Calculated properties

Compound; Symmetry; System; Functional; Theoretical bandgap [eV]
CsScMnBr6; P312; (11-20) surface, 13.6 Å film; HISS; 4.71
Zr4TaS10; #12; 2D slab, 2L; r2SCAN+D3(BJ); 0.00
Y2Se2Te; #71; (010) face, 8.4 Å thick; GW (G₀W₀@PBEsol); 3.03
Ca2Ga3Al; #8; (010) face, 6.7 Å thick; OFR2; 0.00
Ga4NP2Sb; #156; -; hybrid DFT (HSE06); 0.00
NbMnCoGa; #216; (110) face, 6.2 Å thick; hybrid DFT (HSE06); 0.00
MgCu5; #12; (110) face, 10.0 Å thick; hybrid DFT (HSE06); 0.00
Sn5SSe4; I4/mmm; (100) surface, 6.3 Å film; hybrid DFT (HSE06); 0.00
CaLa2ThN4; #139; (100) face, 12.8 Å thick; hybrid DFT (HSE06); 1.67
Sr2Ag6Sn; -; slab model of the (10-10) surface, thickness ≈ 10 Å, indices referred to the ordered cell, Au substituted for the outermost Ag; hybrid DFT (HSE06); 0.00
LaBiO2Br2; #99; -; SOGGA11; 2.47
Y3PtZn3Si2; -; slab model of the (10-10) surface, thickness ≈ 12 Å, indices referred to the ordered cell, Lu substituted for the outermost Y; HSE12; 0.00
La2Pd6B; #166; (0001) face, 20.5 Å thick; HSEsol; 0.00
Mo2STe3; #12; -; HISS+SOC; 0.99
NbSn2S6; #162; 2D slab, 3L; DFT (LDA); 0.00
AuCoS2; P2/c; (010) surface, 9.9 Å film; DFT (LDA); 0.00